Simulation summary

crystal	space group	case	functional	remark	result
rhombohedral ZrNbC2	R-3m	(11-20) face, 9.7 Å thick layer	DFT (PBE)	-	mean nearest-neighbour (NN) spacing 2.176 Å; film thickness t from the outermost nuclear positions 7.992 Å; shortest interatomic contact 2.074 Å
monoclinic SnGeSeS3	Pm	-	PBE+D3(BJ)	doubtful	orientationally averaged effective hole mass (harmonic average) 0.719 m0
monoclinic InGaAl2AsSb3	Pm	-	r2SCAN meta-GGA	-	volume 29 A^3/atom
tetragonal Hf2SnGeO8	I-4m2	-	DFT (PBEsol)	-	volume 12 A^3/atom